First-principles data

1. hexagonal Sc4AlN2Cl (P63/mmc): r2SCAN mean atomic volume 15.6 Å3/atom
2. cubic VTc2As (221) (Fm-3m): r²SCAN+rVV10 surface energy per unit area 2.36 J m⁻²
3. triclinic Lu11Y11Ag2O36 (P1): r2SCAN bulk modulus 145 GPa
4. tetragonal Sc3Cu5 (104) (P4/mmm): PBEsol work function φ 3.78 eV
5. trigonal Re24CuB32 (P-3m1), spin-restricted: r2SCAN mean atomic volume 10.0 Å3/atom
6. tetragonal TaSiAs (001) (P4/nmm): r2SCAN work function φ 4.66 eV
7. rhombohedral RhZr2N2Se2 (10-11) (R-3m): r2SCAN surface energy per unit area 0.77 J m⁻²
8. Hf2GeO6 (C2/c): r2SCAN bulk modulus 215 GPa
9. InGaAs2 (I-42d), (001) surface: r2SCAN surface energy per unit area 0.83 J m⁻²
10. ScHfRu2 (Fm-3m): r2SCAN crystal density 10.71 g/cm3, energy relative to the most stable decomposition products -7 meV atom⁻¹, cohesive energy per atom 6.51 eV atom⁻¹, density of states at the Fermi level 0.43 per eV per atom
11. tetragonal NiSi5P4 (I-4), H interstitial defect: the study of a defect (r²SCAN+rVV10, against HSE06's band edges) defect formation energy E_f (EF at midgap, most favorable chemical potentials) 1.33 eV
12. tetragonal Cu3Cd2In3Si4S16 (P-4): r2SCAN mean atomic volume 22.5 Å3/atom